Formula & Case & Functional & Remark & Domain wall energy [mJ/m²] \\
\hline
wurtzite AgI, 180° domain wall, (11$\bar{2}$0) wall plane & armchair polarity inversion boundary & HSE06 on r2SCAN+rVV10 geometries & not checked against measurements; the functionals may have ended in unlike forms of the wall; a lower form on the path isn't counted & 81.1 \\